a-InZnO (In:Zn = 2:1), In atom (with a share of the trapped electrons; neighbours O at 2.12, 2.13, 2.16 and 2.47 Å; nearest metal In at 3.07 Å; 1.64 Å from the defect) at an O vacancy (charge 0; the missing O was bonded to 3 In; nearest metals In at 1.6 Å, In at 2.0 Å, In at 2.1 Å, Zn at 3.6 Å and Zn at 3.6 Å)
functional: r²SCAN
remark: not checked against measurements; a learned potential made the glass; with the core hole its sign may differ
initial-state In 1s binding-energy shift (relative to its element's mean in the defect-free film): 0.49 eV
initial-state In 1s binding-energy shift (relative to the same atom without the defect): 0.65 eV

a-InGaO (In:Ga = 1:2), In atom (bonded to 5 O; 2.52 Å from the defect) at an O vacancy holding two H (charge +2; as one H on metal and a hydroxyl; the missing O was bonded to 2 In and 1 Ga; nearest metals Ga at 1.9 Å, In at 2.7 Å, Ga at 3.0 Å, Ga at 3.2 Å and In at 3.4 Å)
functional: r²SCAN
remark: not checked against measurements; a learned potential made the glass; without the cell's charged background, about 0.2 eV higher per unit of positive charge; with the core hole its sign may differ
initial-state In 1s binding-energy shift (relative to its element's mean in the defect-free film): 0.35 eV
initial-state In 1s binding-energy shift (relative to the same atom without the defect): 0.53 eV

amorphous In-Ga-Zn-O (In:Ga:Zn = 3:1:1), In atom (bonded to 6 O; 2.81 Å from the defect) at interstitial H (charge -1; as a hydroxyl; nearest metals In at 2.3 Å, Zn at 2.3 Å, Zn at 2.6 Å, In at 2.7 Å and In at 2.8 Å)
functional: r²SCAN
remark: not checked against measurements; a learned potential made the glass; it may ionize in a larger cell; metals trap two of the electrons, and in HSE06 such forms are almost never as stable as charge +1; without the cell's charged background, about 0.2 eV higher per unit of positive charge; with the core hole its sign may differ
initial-state In 1s binding-energy shift (relative to its element's mean in the defect-free film): -0.45 eV
initial-state In 1s binding-energy shift (relative to the same atom without the defect): -0.21 eV

amorphous In-Ga-Zn-O (In:Ga:Zn = 3:2:1), In atom (neighbours O at 2.13, 2.17, 2.17 and 2.22 Å; H at 1.79 Å; nearest metal In at 3.25 Å; 1.79 Å from the defect) at an O vacancy holding one H (charge -1; as H on metal; the missing O was bonded to 2 In, 1 Ga and 1 Zn; nearest metals Ga at 2.1 Å, In at 2.1 Å, Zn at 2.5 Å, In at 2.5 Å and In at 3.6 Å)
functional: r²SCAN
remark: not checked against measurements; a learned potential made the glass; metals trap two of the electrons, and in HSE06 such forms are almost never as stable as charge +1; includes a lasting rearrangement of the glass; without the cell's charged background, about 0.2 eV higher per unit of positive charge; with the core hole its sign may differ
initial-state In 1s binding-energy shift (relative to its element's mean in the defect-free film): -0.08 eV
initial-state In 1s binding-energy shift (relative to the same atom without the defect): -0.43 eV